DFT results

r2SCAN+rVV10 with HSE06 band edges run on orthorhombic Sb2S3(100) on top of orthorhombic BaB2Se6(001) finished: valence offset (film less substrate) = 0.25 eV, conduction offset (film less substrate) = -0.55 eV
r2SCAN+rVV10 with HSE06 band edges run on cubic ZnSe(110) on top of tetragonal AlInAs2(112) [zincblende (110)], coincidence cell 2 (remark: not checked against measurements) finished: valence offset (film less substrate) = -0.79 eV, conduction offset (film less substrate) = 0.15 eV
r2SCAN+rVV10 with HSE06 band edges run on β-BeO2H2(101) on top of rhombohedral FeBO3(0001) finished: valence offset (film less substrate) = 0.47 eV, conduction offset (film less substrate) = 4.34 eV
r2SCAN+rVV10 with HSE06 band edges run on cubic LaAlO3(110) on top of cubic SrO(100) finished: valence offset (film less substrate) = -0.74 eV, conduction offset (film less substrate) = -0.65 eV
r2SCAN+rVV10 with HSE06 band edges run on trigonal BiPO4(0001) on top of trigonal Ge2As2Te5(0001) finished: valence offset (film less substrate) = -2.79 eV
r2SCAN+rVV10 run on I-42d MgSiAs2(101) on I-42d ZnGeAs2(101), fit 3 (remark: not checked against measurements) finished: valence offset (film less substrate) = -0.59 eV, conduction offset (film less substrate) = 0.26 eV
r2SCAN+rVV10 run on tetragonal CuGaTe2(110) on top of zinc-blende ZnTe(110) finished: valence offset (film less substrate) = 0.56 eV
r2SCAN+rVV10 run on cubic CdS(100) on top of tetragonal ZnSnAs2(100), coincidence cell 2 (remark: not checked against measurements) finished: valence offset (film less substrate) = -1.01 eV, conduction offset (film less substrate) = 0.22 eV
r2SCAN+rVV10 with HSE06 band edges run on monoclinic La2Si2O7(001) on top of tetragonal GeO2(101) finished: valence offset (film less substrate) = -0.51 eV, conduction offset (film less substrate) = 2.69 eV
r2SCAN+rVV10 with dielectric-dependent hybrid r2SCAN band edges run on zinc-blende ZnTe(110) on top of tetragonal InGaAs2(100) [zincblende (110)] (remark: not checked against measurements) finished: valence offset (film less substrate) = -0.34 eV, conduction offset (film less substrate) = 1.37 eV
r2SCAN+rVV10 with HSE06 band edges run on R-3m NaHoS2(0001) on R-3m RbErO2(0001) (remark: 4f levels left out) finished: valence offset (film less substrate) = 0.58 eV, conduction offset (film less substrate) = -1.40 eV
r2SCAN+rVV10 with HSE06 band edges run on I-42d CuBSe2(101) on R3m BaTiO3(11-20) finished: valence offset (film less substrate) = 3.12 eV, conduction offset (film less substrate) = 1.80 eV
r2SCAN+rVV10 with HSE06 band edges run on zinc-blende ZnTe(110) on top of cubic CdS(110) finished: valence offset (film less substrate) = 1.29 eV
r2SCAN+rVV10 with HSE06 band edges run on monoclinic Sr2B2O5(001) on top of orthorhombic Sc2Se3(001) finished: valence offset (film less substrate) = -3.25 eV, conduction offset (film less substrate) = 1.67 eV
r2SCAN+rVV10 with HSE06 band edges run on tetragonal AgTcO4(001) on top of cubic Ho2O3(100) (remark: 4f levels left out) finished: valence offset (film less substrate) = -0.77 eV, conduction offset (film less substrate) = -3.79 eV
r2SCAN+rVV10 with HSE06 band edges run on triclinic Te3SeO8(001) on top of cubic Ge(110) finished: valence offset (film less substrate) = -3.22 eV, conduction offset (film less substrate) = 0.03 eV